First-principles data

Formula, Space group, Method, Remark, Bulk modulus [GPa], experimental value
BaCuInSn, #160, PET-OMat-S (machine-learned potential), -, 38, -
In4PN2Sb, #115, GGA-PBEsol, -, 78, -
La2CoCuC, #123, SevenNet-0 (machine-learned potential), -, 76, -
Al4AsP3, P3m1, DFT-LDA, -, 86, -
MgZn5Se4Te2, #156, PET-OMat-S (machine-learned potential), -, 48, -
Y2Co2RhGe, #12, GGA-PBEsol, -, 143, -
VMoN2, Pnnm, GGA-PBEsol, -, 367, -
fcc Y, #225, PET-OMAD-S (machine-learned potential), -, 37, "Y (hexagonal, P63/mmc): bulk modulus = 41.2 GPa"
Ta2TiNi6Al3, #71, MACE-MPA-0 (machine-learned potential), -, 179, -
TiNiAl2, Cmcm, r²SCAN, -, 140, -
YHfPt4Ge2, P-6m2, GGA-PBEsol, -, 173, -
Ag2Cu3, R-3m, EAM (force field), -, 112, -
K3AuO2, Ibam, DFT-LDA, doubtful: the cell is unstable against strain in DFT, 46, -
BaSr5S2Se4, #8, GGA-PBEsol, -, 47, -
VW2N3, R32, HSE, -, 411, -
BaMgAg2In, #119, HSE, -, 40, -